r2SCAN gives Ba4PdIn (P21/m) a Ba–Pd nearest-neighbor distance of 3.16 Å and a Ba–In nearest-neighbor distance of 3.41 Å.
r2SCAN predicts that ScIr6Si4 (P-6m2) has a DOS(E_F) (with SOC) of 0.28 per eV per atom and an E_coh (SOC) of 6.37 eV/atom.
r2SCAN+rVV10 predicts that Pb5MnS6 (C2/m) has an energy above the convex hull of 35 meV atom⁻¹, an energy of cohesion of 3.83 eV/atom, a ρ of 7.19 g/cm3 and a ΔE_f with SOC of -0.611 eV/atom.
r2SCAN gives CaPt2Sn2 (P4/nmm) an E_f of -0.79 eV/atom.